Q: What does PBE0@PBE give for Ag2S [Pn-3m, No. 224]?
A: The calculated band gap is 3.31 eV.
In the lab, Ag2S (P21/c) shows a band gap of 1.1 eV (approximate value).

Task: estimate the PET-OMat-S (machine-learned potential) result for AuNi3Sn4 [Pmma].
Answer: shear modulus (Hill average) 32.52 GPa, Young's modulus (Hill average) 87.95 GPa, Poisson's ratio (Hill average) 0.352, longitudinal speed of sound in a polycrystal 3.917 km/s, transverse speed of sound in a polycrystal 1.870 km/s and elastic Debye temperature 234.9 K